First-principles data

| crystal | functional | remark | result |
|---|---|---|---|
| amorphous Si oxynitride with 75% N | r²SCAN | a learned potential made the glass | static dielectric constant 7.36 |
| amorphous Bi49Ti31Nb20 oxide | r2SCAN+rVV10 | a learned potential made the glass | density 6.686 g/cm³; Young's modulus 71.6 GPa; mean coordination of the cations 5.65; mean bond length 2.134 Å; formation energy -2.37 eV/atom |
| amorphous Y36Si35Al29 oxide | HSE | a learned potential made the glass | computed gap with tail states 5.68 eV |
| a-Si₀.₂C₀.₃₂N₀.₂₈H₀.₂ (ρ = 2.563 g/cm³) | r2SCAN+rVV10 | a learned potential made the glass | Young's modulus 209 GPa; mean coordination 3.35; mean bond length 1.642 Å; formation energy -0.332 eV/atom; pressure 3.1 GPa |
| amorphous Si50B27Mg23 oxynitride with 10% N | r2SCAN with HSE06's shift | a learned potential made the glass | computed Tauc gap 6.05 eV; refractive index at 633 nm 1.569 |
| a-Te₄₅.₉S₃₆.₁Ge₁₈ | a learned potential | - | density 4.276 g/cm³; number density 30.93 atoms/nm³; mean coordination 2.475 |
| a-B₀.₄₄C₀.₀₇N₀.₄₁H₀.₀₈ (ρ = 2.928 g/cm³) | r²SCAN | a learned potential made the glass | static dielectric constant 8.20 |
| amorphous Ge25As10S65 | r2SCAN+D3 | a learned potential made the glass | formation energy -0.220 eV/atom |
| a-Bi₂O₃-ZrO₂-HfO₂ (molar ratio 33.3:54.7:12) | r2SCAN+rVV10 | a learned potential made the glass | density 7.556 g/cm³; Young's modulus 82.0 GPa; mean coordination of the cations 5.85; mean bond length 2.201 Å; formation energy -2.58 eV/atom |
| a-Se₅₀Ge₂₀Te₁₈Sb₁₂ | r2SCAN+rVV10 | a learned potential made the glass | density 4.801 g/cm³; Young's modulus 17.0 GPa; mean coordination 2.57; mean bond length 2.525 Å; formation energy -0.137 eV/atom |
| a-SiO₂-Ta₂O₅-HfO₂-ZrO₂ (molar ratio 56.8:13.6:23.9:5.7) | r2SCAN+rVV10 | a learned potential made the glass | density 4.909 g/cm³; Young's modulus 71.1 GPa; mean coordination of the cations 4.75; mean bond length 1.844 Å; formation energy -3.12 eV/atom |
| a-Si₀.₄₃C₀.₄₉H₀.₀₈ (ρ = 2.507 g/cm³) | r2SCAN+rVV10 | a learned potential made the glass | Young's modulus 233 GPa; mean bond length 1.917 Å; formation energy 0.161 eV/atom; pressure -11 GPa |